Calculated properties

[DFT-PBEsol] Cd₂BiSbO₆ (space group R3̄, no. 148): total (electronic + ionic) dielectric constant = 33.2